AsBCr2Dy [Cmcm] / PBE / E_form -0.32 eV atom⁻¹
lead aluminum tin oxide (PbAl2SnO6) [I-42m] / LAK (remark: doubtful: it includes the strain energy of another functional's geometry) / E_form -2.27 eV atom⁻¹
copper manganese tin telluride (Cu2MnSnTe4) [I-42m] / PBEsol / E_form -0.06 eV atom⁻¹
SiGe [Cm] / PBE+SOC (remark: doubtful: it includes the strain energy of another functional's geometry) / E_form 0.03 eV atom⁻¹
Mo3WS8 [Pmm2] / LDA (remark: doubtful: it includes the strain energy of another functional's geometry) / E_form -1.09 eV atom⁻¹
HfO8Si2Sn [I-4m2] / PBE / E_form -2.64 eV atom⁻¹
CoPdSi2 [P4mm] / PET-OMat-S (machine-learned potential) / E_form -0.43 eV atom⁻¹
SnC [Imm2] / rev-vdW-DF2 / E_form 1.00 eV atom⁻¹
dihafnium nitride [P4_2/mnm] / r2SCAN / E_form -1.42 eV atom⁻¹
barium gold arsenide (BaAu4As2) [R-3m] / MACE-MPA-0 (machine-learned potential) / E_form -0.30 eV atom⁻¹
InBi5 intermetallic [P-62m] / MACE-MPA-0 (machine-learned potential) / E_form 0.09 eV atom⁻¹
GeO2Zn [P4mm] / MS2 (remark: doubtful: it includes the strain energy of another functional's geometry) / E_form -0.95 eV atom⁻¹
Ru5PdGe2Si [Amm2] / r2SCAN (remark: doubtful: it includes the strain energy of another functional's geometry) / E_form -0.14 eV atom⁻¹
Sn4Ge4Te9S3 [P1] / rVV10 / E_form -0.19 eV atom⁻¹
SrMgZnN2 [P2/c] / PBEsol (remark: doubtful: it includes the strain energy of another functional's geometry) / E_form -0.60 eV atom⁻¹
GeHf2O8Sn [P2/m] / r2SCAN (remark: doubtful: it includes the strain energy of another functional's geometry) / E_form -2.84 eV atom⁻¹
BaCdOTe [Cmcm] / rev-vdW-DF2 / E_form -1.50 eV atom⁻¹
NbCo2Ni intermetallic [P4/mmm] / PBEsol / E_form -0.25 eV atom⁻¹
BiLu2P [R-3m] / PBE+D3 / E_form -1.19 eV atom⁻¹
tin molybdenum selenide (SnMoSe4) [P2/m] / PET-OMat-S (machine-learned potential) (remark: doubtful: it includes the strain energy of another functional's geometry) / E_form -0.30 eV atom⁻¹
antimony trifluoride [Pm-3m] / PET-MAD-S 1.6 (machine-learned potential) / E_form -2.32 eV atom⁻¹ [experimental value: SbF3 (orthorhombic, Ama2): formation enthalpy = -915.5 kJ/mol (298 K)]
tantalum niobium phosphide (TaNb3P4) [Cc], Cc order with 50% unlike pairs / PBEsol / E_form -1.09 eV atom⁻¹
Au2CuSn3 intermetallic [Cm] / LDA (remark: doubtful: it includes the strain energy of another functional's geometry) / E_form -0.06 eV atom⁻¹
TiAlN2 [P-4m2] / PBE / E_form -1.20 eV atom⁻¹
lead tin titanium oxide (Pb2SnTiO6) [R3m] / PBEsol / E_form -1.91 eV atom⁻¹
sodium titanium chromium oxide (Na2TiCrO6) [P4/mmm] / r2SCAN / E_form -2.17 eV atom⁻¹
calcium bismuth niobium oxide (Ca2BiNbO6) [P4/mmm] / optB86b-vdW (remark: doubtful: it includes the strain energy of another functional's geometry) / E_form -2.27 eV atom⁻¹
scandium indium nitride (Sc2InN3) [P-3m1] / r2SCAN / E_form -1.41 eV atom⁻¹
GeSiTaTi [Pmm2] / r2SCAN (remark: doubtful: it includes the strain energy of another functional's geometry) / E_form -0.33 eV atom⁻¹
B5In3N8 [P3m1] / PBE+D3(BJ) / E_form 0.19 eV atom⁻¹
alpha-bismuth trifluoride / SevenNet-l3i5 (machine-learned potential) / E_form -2.23 eV atom⁻¹ [experimental value: formation enthalpy = -904 kJ/mol (cubic)]
lutetium gallium aluminum oxide (LuGaAl2O6) [R3] / PBE / E_form -2.81 eV atom⁻¹